* Cu2NiMn3O8 (R-3m), (01-12) surface, ending in half a plane of Cu over Mn2O4: DFT (r2SCAN) workfunction 5.0 eV
* 6H-perovskite Ba3YIr2O9(0001) slab, top layer BaO3, then Ir: DFT (r2SCAN) workfunction 4.2 eV
* Sc2Mg2Ag (I4/mmm), (103) surface, ending in Ag over Sc: DFT (r2SCAN) workfunction 3.9 eV
* TaMnSi(11-21) slab (P-62m), top layer 2 Si, then 2 Ta: DFT (r2SCAN) workfunction 4.6 eV
* La2Ni3Ru(10-11) slab (R-3m), top layer half a layer of Ni, then La: DFT (r2SCAN) workfunction 2.6 eV
* Ti6Ge5(011) slab (Ibam), top layer Ge, then Ge and Ti: DFT (r2SCAN) workfunction 4.2 eV
* spinel CuCo2S4(111) slab, top layer half a layer of Co, then Cu: DFT (r2SCAN) workfunction 5.0 eV
* NiSi3P3 (P21), (100) surface, ending in Si over 2 P: DFT (r2SCAN) workfunction 5.2 eV
* Al6Ge5(10-11) slab (R-3c), top layer Al, then Al and Ge: DFT (r2SCAN) workfunction 4.4 eV
* MnGaAl (P42/mmc), (100) surface, ending in Mn2GaAl over GaAl: DFT (r2SCAN) workfunction 4.5 eV
* Zr3TiBi2 (Immm), (001) surface, ending in Zr over Bi: DFT (r2SCAN) workfunction 3.2 eV
* Eu3Bi2S4F4(103) slab (I4/mmm), top layer S (out of SF), then Bi, F (out of SF) and Eu: r²SCAN+rVV10 workfunction 3.9 eV
* ScMgCo4(110) slab (F-43m), top layer 2 Co, then ScMgCo2: DFT (r2SCAN) workfunction 3.9 eV
* θ-TaN (P-6m2), (10-11) surface, ending in N over Ta: DFT (r2SCAN) workfunction 3.6 eV [expt.: TaN (phase not stated): work function = 4.3 eV (film, approximate, gate metal)]
* Sc3Co2Si4(100) slab (C2/m), top layer Si, then Sc: DFT (r2SCAN) workfunction 3.6 eV
* YV2Al20(100) slab (Fd-3m), top layer 2 Al, then YAl4: DFT (r2SCAN) workfunction 4.2 eV